CaPt<sub>2</sub>Zn<sub>4</sub> (P4<sub>2</sub>/mnm, No. 136); r²SCAN; density 9.69 g/cm^3; energy relative to competing phases -9 meV atom⁻¹; cohesive energy of the solid 3.41 eV atom⁻¹; D(E<sub>F</sub>) 0.29 per eV per atom
AgHg<sub>2</sub>InS<sub>4</sub> (Cm, No. 8); r²SCAN; density 6.15 g/cm^3; energy relative to competing phases 36 meV atom⁻¹; cohesive energy of the solid 2.62 eV atom⁻¹
MnB4 (P21/c), no spin; r²SCAN; density 4.56 g/cm^3; cohesive energy of the solid 5.82 eV atom⁻¹; D(E<sub>F</sub>) 0.018 per eV per atom [experiment: MnB4 (monoclinic): density = 4.45 g/cm³ (theoretical density)]
Li2MnSi4O10 (P-1); r²SCAN; density 2.83 g/cm^3; energy relative to competing phases 44 meV atom⁻¹; cohesive energy of the solid 5.90 eV atom⁻¹
stannite Cu<sub>2</sub>HgGeTe<sub>4</sub>; r²SCAN+rVV10; density 6.69 g/cm^3; energy relative to competing phases 1 meV atom⁻¹; cohesive energy of the solid 2.99 eV atom⁻¹; D(E<sub>F</sub>) 0.03 per eV per atom [experiment: density = 6.783 g/cm³ (stannite, 300 K, X-ray)]
PtGe2 (Fm-3m); r²SCAN; density 10.38 g/cm^3; energy relative to competing phases 67 meV atom⁻¹; cohesive energy of the solid 4.75 eV atom⁻¹; D(E<sub>F</sub>) 0.37 per eV per atom
Sc2Si2O7 (P21/c); r²SCAN; density 3.34 g/cm^3; energy relative to competing phases 64 meV atom⁻¹; cohesive energy of the solid 6.77 eV atom⁻¹ [experiment: Sc2Si2O7 (thortveitite, C2/m): density = 3.3 g/cm³]
BiNi2InO6 (R3); r²SCAN+rVV10; density 7.87 g/cm^3; energy relative to competing phases 47 meV atom⁻¹; cohesive energy of the solid 4.54 eV atom⁻¹; D(E<sub>F</sub>) 0.03 per eV per atom
ZrOsSi (P-62m); r²SCAN; density 10.76 g/cm^3; cohesive energy of the solid 7.06 eV atom⁻¹; D(E<sub>F</sub>) 0.444 per eV per atom
Bi<sub>4</sub>Sb<sub>3</sub>Te (Pm, No. 6); r²SCAN+rVV10; density 8.42 g/cm^3; energy relative to competing phases 56 meV atom⁻¹; cohesive energy of the solid 2.62 eV atom⁻¹; D(E<sub>F</sub>) 0.52 per eV per atom
In7SnV8O28 (C2); r²SCAN+U; density 5.00 g/cm^3; energy relative to competing phases 44 meV atom⁻¹; D(E<sub>F</sub>) 0.15 per eV per atom
Cr<sub>6</sub>O<sub>11</sub> (P-1, No. 2); r²SCAN+U; density 4.94 g/cm^3; energy relative to competing phases 12 meV atom⁻¹; D(E<sub>F</sub>) 0.28 per eV per atom
VNi<sub>6</sub>Al (P4/mmm, No. 123); r²SCAN+rVV10; density 8.30 g/cm^3; energy relative to competing phases -10 meV atom⁻¹; cohesive energy of the solid 5.10 eV atom⁻¹; D(E<sub>F</sub>) 0.15 per eV per atom
Hg<sub>12</sub>Cd<sub>11</sub>VO<sub>24</sub> (C2/m, No. 12); r²SCAN; density 8.76 g/cm^3; energy relative to competing phases 55 meV atom⁻¹; cohesive energy of the solid 2.79 eV atom⁻¹; D(E<sub>F</sub>) 0.05 per eV per atom
Mo<sub>7</sub>SeBr<sub>16</sub>Cl<sub>8</sub> (Cm, No. 8); r²SCAN+U+rVV10; density 4.14 g/cm^3; energy relative to competing phases 73 meV atom⁻¹
LiGaGe (P6<sub>3</sub>mc, No. 186); r²SCAN; density 4.85 g/cm^3; energy relative to competing phases 9 meV atom⁻¹; cohesive energy of the solid 3.08 eV atom⁻¹; D(E<sub>F</sub>) 0.01 per eV per atom [experiment: density = 4.84 g/cm³ (hexagonal, from lattice constants)]